{"formula": "rhombohedral LaAlO3", "sg": "R-3c", "case": "F on O's site next to a vacancy of O", "xc": "HSE06", "remark": "shallow levels aren't counted", "highest stable charge [e]": 3, "lowest stable charge [e]": 1}
{"formula": "alpha-quartz SiO2", "sg": "P3221", "case": "F on O's site next to N on O's site", "xc": "HSE06", "remark": "shallow levels aren't counted", "highest stable charge [e]": 2}
{"formula": "β-gallium(III) oxide", "case": "Sn_Ga–V_O pair", "xc": "HSE06", "remark": "Sn_Ga–v_O(+3) is lower with its parts further apart; shallow levels aren't counted", "highest stable charge [e]": 3}